First-principles data

PtNaRbP$_2$ in Cmcm, orthorhombic by r²SCAN shifted to the HSE06 gap → long-wavelength refractive index 3.04, electronic part of the relative permittivity (ε$_{el}$) 9.25, optical constant n at 589 nm 3.69, static electronic birefringence 0.998, birefringence (λ = 589 nm) 1.174, photon energy at which the direct absorption coefficient reaches 1 μm⁻¹ 1.22 eV
BaWO3(SeO3) in P21/c by r²SCAN shifted to the HSE06 gap → long-wavelength refractive index 1.97, electronic part of the relative permittivity (ε$_{el}$) 3.87, optical constant n at 589 nm 2.01, static electronic birefringence 0.162, birefringence (λ = 589 nm) 0.178, Abbe value 33